Calculated properties

Calculations on a Zn atom (bonded to 4 O; 1.94 Å from the defect) at an O vacancy (charge +2; the missing O was bonded to 2 In and 2 Zn; nearest metals Zn at 1.9 Å, Zn at 2.3 Å, In at 2.3 Å, In at 3.0 Å and Zn at 3.3 Å) in amorphous InGaZnO4 of low density (4.75 g/cm³) with LAK on r2SCAN geometries (remark: such values missed their lab check; a learned potential made the glass; the structure isn't a minimum in HSE06; includes a lasting rearrangement of the glass) yield a ⁶⁷Zn C_Q of 22.9 MHz.